First-principles data

formula  symmetry  method  average DOS within approximately ±0.2 eV of the Fermi level [states/eV per atom]  mean magnitude of the group velocity on the Fermi surface [10⁵ m/s]  Drude plasma energy ħω_p averaged over directions [eV]  bare in-plane plasma frequency ωp,ab [eV]  ħω_p,c [eV]  bulk resistivity × MFP, directional mean [10⁻¹⁶ Ω m²]
AlCuZn2  #119  r2SCAN  0.302  11.25  9.135  9.328  8.736  7.532